Simulation summary

When the dissociation of adsorbed MoBr4 into adsorbed MoBr3 and Br on O-precovered Mo(110) (10.7 O atoms per nm²) (1.12 nm² surface supercell) is calculated with r2SCAN+rVV10//rev-vdW-DF2 (remark: the same calculation in rev-vdW-DF2 missed its lab check on clean surfaces' barriers; a bond is so stretched that an adsorbate may be little more than its pieces; the layer rearranges into a higher form than its reference, and a lower one may exist; it may split as it lands; the layer has a lower arrangement that the search missed), the activation energy from the adsorbed reactant is 0.10 eV.
When dissociation of adsorbed Al(C2H5)2Cl into Al(C2H5)2* and Cl* on Al-terminated ZrAl3(110) (D0₂₃ structure) is calculated with rev-vdW-DF2 (remark: this method missed its lab check; a reactant or product has no intact minimum), the activation energy from the adsorbed reactant is 0.13 eV and the apparent activation energy relative to the gas-phase reactant is -1.51 eV.
We ran RPBE//rev-vdW-DF2 on the H-transfer step from adsorbed CH2CCHC to the Ir(100) surface, CH2CCHC* → CHCCHC* + H* and found that its activation energy from the adsorbed reactant is 0.14 eV.
We ran optB88-vdW//rev-vdW-DF2 on MoCl4* → MoCl3* + Cl* on the Si-terminated Mo3Si(110) surface with 3.7 N(CH3)2/nm² preadsorbed (1.35 nm² surface supercell) (remark: the same calculation in rev-vdW-DF2 missed its lab check on clean surfaces' barriers; the layer rearranges into a higher form than its reference, and a lower one may exist; the search may have missed a lower arrangement of the layer) and found that its activation energy from the adsorbed reactant is 0.56 eV, its apparent activation energy relative to the gas-phase reactant is -2.21 eV and its TS energy shift, covered minus clean surface, gas-referenced is 0.83 eV.
When SiHOC(CH3)(CHC(CH3)(O))(a) → SiOC(CH3)(CHC(CH3)(O))(a) + H(a) on rhodium(100) is calculated with RPBE//rev-vdW-DF2 (remark: the path may rise further; only an estimate, as no saddle converged), the activation energy from the adsorbed reactant is 0.49 eV.
When the reaction Al(CH3CH(CH2)CH3)* → Al* + CH3CH(CH2)CH3* on Al/Cu-terminated θ-CuAl2(101) is calculated with rev-vdW-DF2 (remark: this method missed its lab check), the activation energy from the adsorbed reactant is 0.76 eV.
When the elementary step *Al(CH3CH(CH2)CH3)(Me-amd) → *Al(CH3CH(CH2)CH3) + *Me-amd on the Al/Ru termination of RuAl(110) (Me-amd: N,N'-dimethylacetamidinate) is calculated with optB88-vdW//rev-vdW-DF2 (remark: the same calculation in rev-vdW-DF2 missed its lab check), the activation energy from the adsorbed reactant is 0.33 eV.
We ran optB88-vdW//rev-vdW-DF2 on the reaction AlH(CH3)2* → Al(CH3)2* + H* on Al/Sc-terminated Al3Sc(111) precovered with 4.3 N(CH3)2 per nm² (1.16 nm² cell) (remark: the same calculation in rev-vdW-DF2 missed its lab check on clean surfaces' barriers) and found that its activation energy from the adsorbed reactant is 0.31 eV and its activation barrier for the back reaction starting from separately adsorbed products is 0.34 eV.
When SiH3N(CH3)2* → N(CH3)2* + SiH3* on iPr-amd-precovered (1.3 nm⁻²) Ni/Si-terminated NiSi(111) (1.54 nm² cell, iPr-amd: N,N'-diisopropylacetamidinate) is calculated with rev-vdW-DF2 (remark: this method missed its lab check on clean surfaces' barriers; an adsorbed state may be short-lived; only an estimate, as no saddle converged), the activation energy from the adsorbed reactant is 0.19 eV.
We ran RPBE//rev-vdW-DF2 on the step in which adsorbed cyclo[C(CH3)(SiCl3)CHCHCHCH] gives up Cl to the Si-terminated ZrSi2(021) surface (axes c < a < b), leaving cyclo[C(CH3)(SiCl2)CHCHCHCH]* (remark: the reactant is unbound in this method, so this means little) and found that its activation energy from the adsorbed reactant is 1.44 eV.
When the reaction Ni(dmap)2* → Ni(dmap)* + dmap* on Al/Ni-terminated NiAl(110) precovered with 11.0 H per nm² (1.64 nm² cell, dmap: 1-dimethylamino-2-propoxide) is calculated with r2SCAN+rVV10//rev-vdW-DF2 (remark: the same calculation in rev-vdW-DF2 missed its lab check on clean surfaces' barriers; the barrier may be far too high, as the path may not begin at the reactant's lowest pose; the saddle has no imaginary mode on a rigid slab; the surface itself rearranges; a lower path may have been missed; DFT didn't follow the whole path), the activation energy from the adsorbed reactant is 1.22 eV.
When the reaction SiHBr2* → SiHBr* + Br* on Si-terminated Mo5Si3(110) is calculated with RPBE//rev-vdW-DF2, the activation energy from the adsorbed reactant is 0.86 eV.
When the reaction AlH3(N(CH3)3)* → AlH3* + N(CH3)3* on Ru(0001) precovered with 9.8 O per nm² (1.02 nm² cell) is calculated with r2SCAN+rVV10//rev-vdW-DF2 (remark: the same calculation in rev-vdW-DF2 missed its lab check on clean surfaces' barriers; it may split as it lands; the barrier may be too high, as the path starts above the reactants' lowest state), the activation energy from the adsorbed reactant is 1.78 eV.
We ran r2SCAN+rVV10//rev-vdW-DF2 on the reaction RhCl(CO)2* → RhCl(CO)* + CO* on Al/Rh-terminated RhAl(110) precovered with 3.0 CH3CH(CH2)CH3 per nm² (1.01 nm² surface supercell) (remark: the same calculation in rev-vdW-DF2 missed its lab check on clean surfaces' barriers) and found that its activation energy from the adsorbed reactant is 0.43 eV, its apparent activation energy relative to the gas-phase reactant is -3.28 eV and its TS energy shift, covered minus clean surface, gas-referenced is 0.21 eV.
We ran RPBE//rev-vdW-DF2 on the reaction Sc(CH3C(O)CHC(CH2)O)(acac)* → Sc(acac)* + CH3C(O)CHC(CH2)O* on Sc/Si-terminated ScSi(010) (axes c < a < b) (acac: acetylacetonate) (remark: only an estimate, as no saddle converged) and found that its activation energy from the adsorbed reactant is 2.55 eV.
We ran RPBE//rev-vdW-DF2 on the reaction HfCp2NCl* → HfCp2N* + Cl* on Hf/N-terminated HfN(100) and found that its activation energy from the adsorbed reactant is 1.20 eV.
When the reaction Co(EtCp)2* → Co(EtCp)* + (EtCp)* on Si-terminated CoSi2(111) precovered with 2.7 N(CH3)2 per nm² (1.49 nm² cell) is calculated with rev-vdW-DF2 (remark: this method missed its lab check on clean surfaces' barriers), the activation energy from the adsorbed reactant is 2.51 eV and the apparent activation energy relative to the gas-phase reactant is 1.13 eV.
When the H-transfer step from adsorbed HCOOH to the Pt(111) surface, HCOOH* → HCOO* + H* is calculated with RPBE//rev-vdW-DF2, the activation energy from the adsorbed reactant is 0.61 eV and the apparent activation energy relative to the gas-phase reactant is 0.65 eV.
We ran r2SCAN+rVV10//rev-vdW-DF2 on the transfer of one hydrogen atom from CoH(PF3)4* to the surface, leaving Co(PF3)4*, on CoSi(100) (Co/Si-terminated, 2.6 preadsorbed PF3/nm²) (1.56 nm² surface supercell) (remark: the same calculation in rev-vdW-DF2 missed its lab check on clean surfaces' barriers; the energy of spin polarization is rev-vdW-DF2's; the slab's lower magnetic state isn't used) and found that its activation energy from the adsorbed reactant is 0.69 eV.
We ran optB88-vdW//rev-vdW-DF2 on H2* dissociation to 2 H* on CoAl(110) (Al/Co termination, 7.7 Cl/nm² precoverage) (0.91 nm² surface supercell) (remark: the same calculation in rev-vdW-DF2 missed its lab check on clean surfaces' barriers; it may split as it lands; the program warned about an electronic state) and found that its activation energy from the adsorbed reactant is 1.31 eV.
When the reaction CH4* → CH3* + H* on Si-terminated MnP-type RhSi(011) (axes b < a < c) precovered with 8.8 CH3 per nm² (1.58 nm² surface supercell) is calculated with r2SCAN+rVV10//rev-vdW-DF2 (remark: the same calculation in rev-vdW-DF2 missed its lab check on clean surfaces' barriers; the layer rearranges into a lower form than its reference; the layer has a lower arrangement that the search missed; the barrier may be too high, as the path starts above the reactants' lowest state; counts from the reactant's rearranged layer; the top may be too high, as its layer is in a higher form than the reactant's; the search may have missed a lower arrangement of the layer; the barrier may be too low, as DFT didn't follow the whole path), the activation energy from the adsorbed reactant is 2.00 eV.
When the reaction Ni(CH2CHCH2)(Cp)* → Ni(CH2CHCH2)* + (Cp)* on Ni-terminated δ-Ni2Si(100) (axes b < a < c) precovered with 4.8 I per nm² (1.05 nm² surface supercell) is calculated with rev-vdW-DF2 (remark: this method missed its lab check on clean surfaces' barriers; the layer rearranges into a higher form than its reference, and a lower one may exist), the activation energy from the adsorbed reactant is 0.90 eV and the apparent activation energy relative to the gas-phase reactant is 0.06 eV.
When the reaction Si(CH3)3(OC(CH3)(CHC(CH3)(O)))* → Si(CH3)2(OC(CH3)(CHC(CH3)(O)))* + CH3* on Cu(111) is calculated with RPBE//rev-vdW-DF2 (remark: the reactant is unbound in this method, so this means little), the activation energy from the adsorbed reactant is 2.37 eV.
When H2* dissociation to 2 H* on TaSi2(10-12) (Si-terminated, 5.2 Cl/nm² precoverage) (1.53 nm² surface supercell) is calculated with optB88-vdW//rev-vdW-DF2 (remark: the same calculation in rev-vdW-DF2 missed its lab check on clean surfaces' barriers), the activation energy from the adsorbed reactant is 0.33 eV, the activation barrier for the back reaction starting from separately adsorbed products is 0.78 eV and the apparent activation energy relative to the gas-phase reactant is 0.24 eV.
When hydrogen transfer to the surface (SiHCl3* → SiCl3* + H*) on tetragonal WSi2(112) with Si termination and an initial Si adatom density of 14.5 nm⁻² (1.24 nm² surface supercell) is calculated with optB88-vdW//rev-vdW-DF2 (remark: the same calculation in rev-vdW-DF2 missed its lab check on clean surfaces' barriers; an adsorbed state may be short-lived; the search may have missed a lower arrangement of the layer), the activation energy from the adsorbed reactant is 0.46 eV.
When the reaction Al(C2H5)2(EtCp)* → Al(C2H5)2* + (EtCp)* on Al/Ir-terminated IrAl(110) is calculated with optB88-vdW//rev-vdW-DF2 (remark: the same calculation in rev-vdW-DF2 missed its lab check; an adsorbate's ring lies on the surface, and has nearly left its metal), the activation energy from the adsorbed reactant is 0.64 eV.
When the reaction Ta(NH3)Cp(CO)* → Ta(NH2)Cp(CO)* + H* on N-terminated ε-TaN(10-11) is calculated with RPBE//rev-vdW-DF2 (remark: the barrier may be too low, as DFT didn't follow the whole path), the activation energy from the adsorbed reactant is 1.05 eV.
When the reaction Ti(cyclo[CCHCHCHCH])(CH3)2(Cp)* → Ti(CH3)2(Cp)* + cyclo[CCHCHCHCH]* on Si/Ti-terminated C54-TiSi2(131) (axes a < b < c) is calculated with r2SCAN+rVV10//rev-vdW-DF2 (remark: the same calculation in rev-vdW-DF2 missed its lab check; an adsorbate's ring lies on the surface, and has nearly left its metal), the activation energy from the adsorbed reactant is 1.05 eV.
We ran RPBE//rev-vdW-DF2 on the reaction TaCl5* → TaCl4* + Cl* on Al-terminated Al3Ta(110) precovered with 7.2 Cl per nm² (1.4 nm² cell) (remark: the surface itself rearranges; the layer rearranges into a lower form than its reference; the barrier may be far too high, as the path may not begin at the reactant's lowest pose; counts from the reactant's rearranged layer; may include a further rebuilding of the surface; DFT didn't follow the whole path; the reactant is unbound in this method, so this means little) and found that its activation energy from the adsorbed reactant is 2.28 eV.